At the PBEsol+SOC level, the titanium zinc aluminum silicide Ti3ZnAl3Si2 (No. 189) shows a density of states within about 0.2 eV of the Fermi level of 0.648 states/eV per atom.
At the hybrid DFT (HSE06) level, the bismuth copper oxide BiCuO4 (No. 65) (-1% biaxial strain parallel to (001)) shows a density of states within about 0.2 eV of the Fermi level of 0.206 states/eV per atom, an energy relative to the unstrained cell of 1.673 meV/atom and a mean in-plane stress, positive in tension of -2.603 GPa.
According to WC, Y3SiC (No. 221) (using the Sc3SiC cell parameters) has a density of states within about 0.2 eV of the Fermi level of 0.310 states/eV per atom.
According to r²SCAN+D3(BJ), Y3Cu3SiGe2 (No. 189) has a density of states within about 0.2 eV of the Fermi level of 0.117 states/eV per atom.
At the hybrid DFT (HSE06) level, AlTiTa (P4/nmm) (on the lattice of MgTiTa) shows a density of states within about 0.2 eV of the Fermi level of 0.859 states/eV per atom.
According to DFT (LDA), the cerium iron germanide CeFeGe3 (No. 107) (under an applied pressure of 7.5 GPa) (remark: doubtful: the average over energy may be far from the value at the Fermi level itself, and can even change the other way) has a density of states within about 0.2 eV of the Fermi level of 0.917 states/eV per atom.
At the DFT (r2SCAN) level, GaAl4N3As2 (No. 160) shows a density of states within about 0.2 eV of the Fermi level of 0.133 states/eV per atom.
According to hybrid DFT (HSE06), the Hf-Cu compound HfCu (No. 51) (using the HfPd cell parameters) has a density of states within about 0.2 eV of the Fermi level of 0.924 states/eV per atom and a mean Fermi velocity of 2.797 10⁵ m/s.
According to DFT (r2SCAN), the Pt-Cd compound PtCd2 (No. 63) has a density of states within about 0.2 eV of the Fermi level of 0.321 states/eV per atom, a Drude plasma energy (mean over directions) of 7.199 eV and a resistivity times mean free path, ρλ (mean over directions) of 10.39 10⁻¹⁶ Ω m².
At the DFT (r2SCAN) level, the manganese gallium oxide MnGaO3 (No. 194) shows a density of states within about 0.2 eV of the Fermi level of 0.238 states/eV per atom, a spin polarisation near the Fermi level of 100 % and a largest spin moment on one atom of 3.736 μB.
According to v2-sregTM, B4N3As (No. 156) (-1.2% biaxial strain parallel to (0001)) has a density of states within about 0.2 eV of the Fermi level of 0.179 states/eV per atom.
At the DFT (PBEsol) level, the Co-Pt-Al compound CoPt2Al4 (No. 166) (+1.2% biaxial strain parallel to (0001)) shows a density of states within about 0.2 eV of the Fermi level of 0.191 states/eV per atom, an energy relative to the unstrained cell of 4.154 meV/atom and a mean in-plane stress, positive in tension of 3.792 GPa.